First-principles data

tetragonal Nb7Ni (I4/mmm) by MACE-MPA-0 (machine-learned potential) -> shear modulus (Hill average) 36.71 GPa, Young's modulus (Hill average) 103.4 GPa, elastic constant C11 240.8 GPa, elastic constant C12 178.6 GPa, elastic constant C13 144.1 GPa, elastic constant C33 272.9 GPa
tetragonal MgGeS2 (P4/mmm) by WC (remark: doubtful: it includes the strain energy of another functional's geometry) -> formation energy -0.9 eV/atom
MgZn3S3Te (P3m1), +6.75% shear strain between [0001] and [1-100] by HSE06 hybrid DFT -> computed smallest direct gap 1.328 eV
tetragonal PbFBr (P4/nmm) by RPA@r²SCAN -> energy relative to the Cmcm structure -95.61 meV/atom